{"formula": "Mn(BH4)2", "sg": "I41/acd", "xc": "DFT (r2SCAN)", "quadrupole coupling size (B) [MHz]": 0.387, "highest NQR line (B) [MHz]": 0.194}